crystal, symmetry, method, result
TiIrZnAl, "F-43m, cubic", r2SCAN, nearest neighbours (Ir–Al) 2.65 Å; nearest neighbours (Ti–Ir) 2.65 Å; nearest neighbours (Ti–Zn) 2.65 Å
Y2FeCu, "Amm2, orthorhombic", r2SCAN, nearest neighbours (Fe–Cu) 2.46 Å; nearest neighbours (Y–Cu) 2.98 Å; nearest neighbours (Y–Fe) 2.99 Å
ZrTiZn17, "R3m, rhombohedral", r2SCAN, nearest neighbours (Zn–Zn) 2.44 Å; nearest neighbours (Ti–Zn) 2.88 Å; nearest neighbours (Zr–Zn) 2.99 Å
La6Ni3Ag, P21/m, r2SCAN, nearest neighbours (Ni–Ni) 2.47 Å; nearest neighbours (La–Ni) 2.73 Å; nearest neighbours (La–Ag) 3.13 Å
spurrite (Ca5Si2O8(CO3)), -, r2SCAN, nearest neighbours (C–O) 1.27 Å; nearest neighbours (Si–O) 1.62 Å; nearest neighbours (Ca–O) 2.25 Å
BaMg2InSi, "I4mm, tetragonal", r2SCAN, nearest neighbours (In–Si) 2.72 Å; nearest neighbours (Mg–Si) 2.81 Å; nearest neighbours (Ba–Si) 3.58 Å
Ti3MoC4, "I4/mmm, tetragonal", r2SCAN, nearest neighbours (Ti–C) 2.14 Å; nearest neighbours (Mo–C) 2.16 Å
C12H9MnO3S, "P2_1/m, monoclinic", r2SCAN+rVV10, nearest neighbours (H–C) 1.08 Å; nearest neighbours (C–O) 1.16 Å; nearest neighbours (C–C) 1.39 Å; nearest neighbours (C–S) 1.71 Å; nearest neighbours (Mn–C) 1.75 Å
Sn2Te3, Pnma, r2SCAN+rVV10, nearest neighbours (Te–Te) 2.83 Å; nearest neighbours (Sn–Te) 3.01 Å
alpha-molybdenum disilicide, "I4/mmm, tetragonal", r2SCAN, nearest neighbours (Si–Si) 2.58 Å; nearest neighbours (Mo–Si) 2.60 Å
Rh2Zn3, P4/m, r2SCAN, nearest neighbours (Rh–Zn) 2.53 Å; nearest neighbours (Zn–Zn) 2.70 Å
MgIr3Si7, "R-3c, rhombohedral", r2SCAN, nearest neighbours (Ir–Si) 2.42 Å; nearest neighbours (Mg–Ir) 3.04 Å